Calculated properties

When dicobalt hexacarbonyl tert-butylacetylene adsorbed on Ru(0001), with a quarter layer of O in hcp hollows (2×2) (coverage 0.57 per nm², intact) is calculated with r²SCAN+rVV10 (remark: partly dissociated, with a bond stretched by over 18%; at best metastable, as a reacted form is lower in r2SCAN+rVV10; a bond of the surface opens), the shortest interfacial Co-Ru bond, adsorbate Co to substrate Ru is 2.51 Å, the shortest interfacial C-Ru bond, adsorbate C to substrate Ru is 2.06 Å, the shortest interfacial O-Ru bond, adsorbate O to substrate Ru is 2.10 Å, the shortest interfacial C-O bond, adsorbate C to substrate O is 1.30 Å, the largest change in cobalt-cobalt bond length on adsorption is 0.580 Å and the largest Co-C bond length change, adsorbed minus free molecule is 0.375 Å.